rVV10 gives TeSe2 in C2 a theoretical largest energy gap near the Fermi level of 0.376 eV and a theoretical energy gap between occupied and unoccupied states of 0.376 eV. HSE06 hybrid DFT predicts that P on the N site in N$_{4}$Ta$_{2}$Zn in Fd$\bar{3}$m (1 in every 32 substituted) has a theoretical largest energy gap near the Fermi level of 1.284 eV and a theoretical energy gap between occupied and unoccupied states of 1.284 eV. r2SCAN+D4 gives a neutral O vacancy defect (site 2 of 5) in B$_{3}$Cd$_{5}$ClO$_{9}$ in Cm (periodic cell with 36 atoms) a theoretical largest energy gap near the Fermi level of 2.140 eV and a theoretical energy gap between occupied and unoccupied states of 2.140 eV. HSE06 hybrid DFT predicts that In5AlAs6 in Pm has a theoretical largest energy gap near the Fermi level of 0.712 eV and a theoretical energy gap between occupied and unoccupied states of 0.712 eV. r2SCAN meta-GGA gives Bi on the Zr site in O$_{6}$PbSr$_{2}$Zr in P2$_{1}$/c (1 in every 4 substituted) a theoretical largest energy gap near the Fermi level of 1.375 eV and a theoretical energy gap between occupied and unoccupied states of 0.028 eV. HISS predicts that Te on the Se site (site 2 of 3) in ordered Cd$_{0.75}$Zn$_{0.25}$S$_{0.25}$Se$_{0.75}$ in P3m1 (1 in every 12 substituted) has a theoretical largest energy gap near the Fermi level of 1.763 eV and a theoretical energy gap between occupied and unoccupied states of 1.763 eV. HSEsol gives a neutral Al vacancy defect (site 2 of 6) in Al$_{6}$As$_{3}$P$_{2}$Sb in Pmm2 (periodic cell with 24 atoms) (remark: doubtful: the moment doesn't fit the electron count, so bands are partly filled on this k-mesh) a theoretical largest energy gap near the Fermi level of 1.025 eV, a theoretical energy gap between occupied and unoccupied states of 0.000 eV, a total spin moment per cell of 0.750 μ_B and a largest local spin magnetic moment μ$_{spin}$ of 0.127 μ_B. r2SCAN meta-GGA predicts that Ba$_{3}$MnO$_{9}$Sn$_{2}$ in P$\bar{3}$m1 has a theoretical largest energy gap near the Fermi level of 1.112 eV and a theoretical energy gap between occupied and unoccupied states of 1.112 eV. DD-r2SCANH predicts that Au on the Ca site in cubic CaO$_{3}$Si perovskite in Pm$\bar{3}$m (1 in every 8 substituted) (remark: doubtful: the cell's symmetry or starting geometry may have kept it from a lower structure) has a theoretical largest energy gap near the Fermi level of 4.123 eV and a theoretical energy gap between occupied and unoccupied states of 1.539 eV. DD-r2SCANH gives CaYAgS3 in C2/m a theoretical largest energy gap near the Fermi level of 1.951 eV and a theoretical energy gap between occupied and unoccupied states of 1.951 eV. DFT-LDA gives Sc on the Ca site in B1 CaO (3.7% Sc substitution) a theoretical largest energy gap near the Fermi level of 3.322 eV and a theoretical energy gap between occupied and unoccupied states of 0.000 eV. In the lab, undoped CaO (Fm-3m) shows a band gap of 7.0 eV. HSE06 hybrid DFT gives neutral antisite Cr on the P sublattice in CrF$_{2}$O$_{8}$P$_{2}$V in P$\bar{1}$ (periodic cell with 28 atoms) a theoretical largest energy gap near the Fermi level of 2.035 eV, a theoretical energy gap between occupied and unoccupied states of 2.035 eV, a total spin moment per cell of 7 μ_B and a largest local spin magnetic moment μ$_{spin}$ of 2.552 μ_B. HSE06 hybrid DFT predicts that Cl$_{6}$SnZr in R$\bar{3}$ has a theoretical largest energy gap near the Fermi level of 3.058 eV and a theoretical energy gap between occupied and unoccupied states of 3.058 eV. DFT-LDA predicts that P on the Sb site (site 2 of 4) in ordered AlAs$_{0.375}$Sb$_{0.625}$ in Pm (1 in every 20 substituted) has a theoretical largest energy gap near the Fermi level of 0.812 eV and a theoretical energy gap between occupied and unoccupied states of 0.812 eV. DSH predicts that Cl on the O site in ILaNa$_{2}$O$_{6}$ in R$\bar{3}$ (1 in every 18 substituted) has a theoretical largest energy gap near the Fermi level of 3.242 eV, a theoretical energy gap between occupied and unoccupied states of 3.242 eV, a total spin moment per cell of 1 μ_B and a largest local spin magnetic moment μ$_{spin}$ of 0.197 μ_B. HSE06 hybrid DFT gives Al$_{5}$As$_{2}$GaSb$_{4}$ in P3m1 a theoretical largest energy gap near the Fermi level of 0.832 eV and a theoretical energy gap between occupied and unoccupied states of 0.832 eV.